| Compound | Symmetry | Case | Method | Remark | Surface energy [J/m²] |
|---|---|---|---|---|---|
| monoclinic TiGeSi | C2/c, monoclinic | (100) surface plane, 4.2 Å thick layer | PBE | doubtful: it includes the strain energy of another functional's geometry | 1.39 |
| InAlSb2 | R3m | (11-20) surface, 9.1 Å film | revTPSS | doubtful: it includes the strain energy of another functional's geometry | 0.43 |
| PdNiSi2 | P21/m | (010) surface, 10.2 Å film | PBE | - | 1.57 |
| C14 ScMn2 | P63/mmc, hexagonal | (10-10) surface plane, 4.2 Å thick layer | PBEsol | doubtful | 2.23 |
| trigonal WSi3C4 | P3m1, trigonal | (11-20) surface plane, 4.7 Å thick layer | PBE | - | 2.28 |
| orthorhombic La4N2S3 | Pnnm, orthorhombic | (100) surface plane, 13.6 Å thick layer | PET-OMat-S (machine-learned potential) | doubtful: the cells may differ in a second way, such as a distortion that only some of them made, so their differences needn't come from the stated change | 1.01 |
| monoclinic zirconium titanate | C2/m, monoclinic | (100) surface plane, 18.2 Å thick layer | rigid-ion Morse (force field) | - | 1.28 |
| orthorhombic PtIrGeSi | Pmn21, orthorhombic | (100) surface plane, 7.2 Å thick layer | PBEsol | - | 1.92 |
| trigonal Sn2GeSeTe2 | P3m1, trigonal | (11-20) surface plane, 6.4 Å thick layer | MACE-MPA-0 (machine-learned potential) | - | 0.33 |
| matlockite (PbFCl) | - | (100) surface plane, 4.1 Å thick layer | revPBE | doubtful: it includes the strain energy of another functional's geometry | 0.01 |
| NaCl-type lanthanum arsenide | - | (001) surface plane, 15.3 Å thick layer | revPBE | doubtful: it includes the strain energy of another functional's geometry | 0.47 |
| trigonal WAlN2 | P3m1, trigonal | (11-20) surface plane, 8.9 Å thick layer | MACE-MPA-0 (machine-learned potential) | - | 1.40 |